Computed values

r²SCAN+U run on KBa2Cr2F11 (space group I4/mmm, No. 139) finished: E above hull = 27 meV/atom, mass per unit volume = 3.94 g/cm3
r²SCAN+U run on Ti3O5 (space group Cmc21, No. 36) finished: stiffness matrix element C11 = 319 GPa, stiffness matrix element C12 = 141 GPa, stiffness matrix element C13 = 119 GPa, stiffness matrix element C22 = 272 GPa, stiffness matrix element C23 = 108 GPa, stiffness matrix element C33 = 290 GPa
r²SCAN run on La2FeN2 (space group I4/mmm, No. 139) finished: slope of ln(magnetic moment) vs. ln(volume) = 0.56, modulus of hydrostatic compression = 114 GPa
r²SCAN run on SrHf7O15 (space group P-1, No. 2) finished: stiffness matrix element C45 = -2.4 GPa, stiffness matrix element C46 = -7.1 GPa, stiffness matrix element C56 = -5.3 GPa
r²SCAN run on AcZn2VN4 (space group I-42m) finished: density of states effective mass for electrons = 1.1 mₑ, effective conduction band density of states (300 K) = 2.9e+19 cm^-3, energy difference between the first and second conduction bands = 0.74 eV, m_h* = 0.75 mₑ, valence band DOS mass = 1.4 mₑ, valence-band effective DOS at 300 K = 4e+19 cm^-3
r²SCAN+rVV10 run on AgSnBr3 (space group P21/m) finished: E_f = -0.65 eV atom⁻¹
r²SCAN run on La2Ni3AgAs4 (space group P-4m2, No. 115) finished: resistivity × MFP, worst axis = 34.7 ×10⁻¹⁶ Ω m²
r²SCAN+rVV10 run on C9H16N2O3 (space group P-1) finished: energy separation ΔE to the next valence band = 0.00 eV
r²SCAN+rVV10 run on C6H8ClNO3 (space group P21/c, No. 14) finished: closest H–O contact distance = 0.98 Å, closest H–N contact distance = 1.04 Å, closest C–H contact distance = 1.08 Å, closest C–O contact distance = 1.22 Å, closest C–N contact distance = 1.33 Å, closest H–Cl contact distance = 2.08 Å
r²SCAN+rVV10 run on C7H6NNaO3S2 (space group P212121, No. 19) finished: number of electrons in occupied 2p states per C atom = 2.8, mean energy of the filled carbon 2p states measured from the valence band edge = -5.03 eV, number of electrons in occupied 2p states per O atom = 4.9, mean energy of the filled oxygen 2p states measured from the valence band edge = -4.11 eV, number of electrons in occupied 2p states per N atom = 3.8, mean energy of the filled nitrogen 2p states measured from the valence band edge = -3.57 eV
r²SCAN run on AgV4Se8 (space group F-43m, No. 216) finished: net magnetic moment μ = 0.48 μ_B/atom
r²SCAN run on Li2EuGeO4 (space group I-42m, No. 121) finished: E above hull = 27 meV/atom, cohesive energy per atom = 4.98 eV atom⁻¹, mass per unit volume = 5.39 g/cm3